First-principles data

* ReGaSi (space group P4/mmm): r2SCAN theoretical density 11.55 g/cm3, formation energy with respect to competing phases 108 meV/atom, cohesion energy 5.24 eV per atom, total DOS at the Fermi energy 0.10 per eV per atom
* YMgRh4Bi2 (space group #123): r2SCAN theoretical density 10.91 g/cm3, cohesion energy 4.44 eV per atom, total DOS at the Fermi energy 0.57 per eV per atom
* Ac2CoMnO6 (space group #12): r²SCAN+U theoretical density 8.96 g/cm3, formation energy with respect to competing phases -66 meV/atom
* SrCaZr2O6 (space group Pmc21): r2SCAN theoretical density 5.03 g/cm3, formation energy with respect to competing phases 9 meV/atom, cohesion energy 6.81 eV per atom
* CaCuP (space group P63/mmc): r2SCAN theoretical density 4.07 g/cm3, formation energy with respect to competing phases -131 meV/atom, cohesion energy 4.12 eV per atom, total DOS at the Fermi energy 0.037 per eV per atom
* Li2ThSe3 (space group #146): rev-vdW-DF2 theoretical density 5.12 g/cm3, formation energy with respect to competing phases 54 meV/atom
* VO2 (space group P21/c): PBE theoretical density 4.91 g/cm3, formation energy with respect to competing phases 123 meV/atom, cohesion energy 6.12 eV per atom, total DOS at the Fermi energy 0.26 per eV per atom [measured: density 4.65 g/cm³ (monoclinic, X-ray density), cohesive energy 5.96 eV per atom (heats of formation)]
* TiCuZn2 (space group #225): r2SCAN theoretical density 7.37 g/cm3, formation energy with respect to competing phases 87 meV/atom, cohesion energy 3.02 eV per atom, total DOS at the Fermi energy 0.51 per eV per atom
* Na2(OH)I (space group C2/m): PBE theoretical density 2.34 g/cm3, cohesion energy 3.06 eV per atom
* HfNbTc2 (space group #225): r2SCAN theoretical density 11.73 g/cm3, formation energy with respect to competing phases -26 meV/atom, cohesion energy 6.81 eV per atom, total DOS at the Fermi energy 0.80 per eV per atom
* LiCa2Pt (space group Fm-3m): r2SCAN theoretical density 5.12 g/cm3, formation energy with respect to competing phases 83 meV/atom, cohesion energy 3.40 eV per atom, total DOS at the Fermi energy 0.66 per eV per atom
* Rb3Na2Lu5O10 (space group R-3m): r2SCAN theoretical density 7.43 g/cm3, formation energy with respect to competing phases 5 meV/atom, cohesion energy 5.71 eV per atom
* CaNdMg4Sb4 (space group #164): r²SCAN+rVV10 theoretical density 4.56 g/cm3, formation energy with respect to competing phases 9 meV/atom, total DOS at the Fermi energy 0.19 per eV per atom
* Na3Co4S8 (space group #164): PBE theoretical density 3.58 g/cm3, formation energy with respect to competing phases 7 meV/atom, cohesion energy 3.81 eV per atom, total DOS at the Fermi energy 0.83 per eV per atom
* YCo5 (space group #191): r2SCAN theoretical density 7.73 g/cm3, formation energy with respect to competing phases 23 meV/atom, cohesion energy 4.68 eV per atom, total DOS at the Fermi energy 1.35 per eV per atom [measured: density 7.6 g/cm³ (X-ray density)]
* PrCuPtO4 (space group C2/c): PBE theoretical density 8.71 g/cm3, formation energy with respect to competing phases -22 meV/atom, total DOS at the Fermi energy 0.44 per eV per atom
* BaSrSn (space group #62): r2SCAN theoretical density 4.58 g/cm3, formation energy with respect to competing phases -23 meV/atom, cohesion energy 3.16 eV per atom
* fluorite UO2: r2SCAN theoretical density 10.96 g/cm3, cohesion energy 7.39 eV per atom [measured: density 10.96 g/cm³ (fcc, crystal density), cohesive energy 7.28 eV per atom (cubic, atomization enthalpy at 298 K, thermochemical cycle)]
* Sr3Ga2As4 (space group C2/c): r²SCAN+rVV10 theoretical density 4.86 g/cm3, formation energy with respect to competing phases -7 meV/atom, cohesion energy 3.74 eV per atom [measured: density 4.847 g/cm³ (single crystal, 200 K, calculated from X-ray cell)]
* K2PtS2 (space group #189): r²SCAN+rVV10 theoretical density 4.56 g/cm3, cohesion energy 3.85 eV per atom
* LiSrScAs2 (space group #119): r2SCAN theoretical density 4.05 g/cm3, formation energy with respect to competing phases 123 meV/atom, cohesion energy 3.87 eV per atom
* Y2Ta6Ir3B8 (space group #71), nonmagnetic calculation: PBE theoretical density 13.22 g/cm3, cohesion energy 7.53 eV per atom, total DOS at the Fermi energy 0.31 per eV per atom
* Rb9Ni8O17 (space group #8): r²SCAN+U theoretical density 3.67 g/cm3, formation energy with respect to competing phases 25 meV/atom, total DOS at the Fermi energy 0.21 per eV per atom
* In(OH)2F·H2O (space group #4): r²SCAN+rVV10 theoretical density 4.10 g/cm3, formation energy with respect to competing phases -4 meV/atom, cohesion energy 3.90 eV per atom
* MgAuPb (space group #216): r2SCAN theoretical density 9.87 g/cm3, formation energy with respect to competing phases 59 meV/atom, cohesion energy 3.00 eV per atom, total DOS at the Fermi energy 0.32 per eV per atom
* B19 MoPt: r2SCAN theoretical density 15.98 g/cm3, cohesion energy 6.00 eV per atom, total DOS at the Fermi energy 0.69 per eV per atom [measured: MoPt (phase not stated): density 15.7 g/cm³ (approximate)]
* Na3LiFe4O8 (space group #212): r2SCAN theoretical density 4.40 g/cm3, formation energy with respect to competing phases 77 meV/atom, cohesion energy 4.63 eV per atom
* MgReO3 (space group #148): r2SCAN theoretical density 8.27 g/cm3, formation energy with respect to competing phases 106 meV/atom, cohesion energy 5.62 eV per atom
* L21 Cu2TiIn: r2SCAN theoretical density 8.08 g/cm3, cohesion energy 3.87 eV per atom, total DOS at the Fermi energy 0.45 per eV per atom
* Li2MgZrO4 (space group P2/c): r2SCAN theoretical density 4.01 g/cm3, formation energy with respect to competing phases 7 meV/atom, cohesion energy 5.69 eV per atom
* LiBF4 (space group R-3): r²SCAN+rVV10 theoretical density 2.59 g/cm3, formation energy with respect to competing phases 65 meV/atom, cohesion energy 5.05 eV per atom [measured: LiBF4 (P3121): density 1.967 g/cm³]
* Gd3Ru2Ge3 (space group Cmcm): r2SCAN theoretical density 9.02 g/cm3, formation energy with respect to competing phases 15 meV/atom, cohesion energy 5.31 eV per atom, total DOS at the Fermi energy 0.39 per eV per atom